Calculated properties

tetragonal Mg2FeF6 [P4_2/mnm, no. 136] by r2SCAN+U → root-mean-square displacement of Mg along one axis at 298 K 0.079 Å, root-mean-square displacement of Fe along one axis at 298 K 0.078 Å, root-mean-square displacement of F along one axis at 298 K 0.098 Å
hexagonal YbGa2 [P6_3/mmc, no. 194] by r2SCAN → Ga–Ga nearest-neighbor distance 2.61 Å, nearest-neighbour bond length d(Yb–Ga) 2.96 Å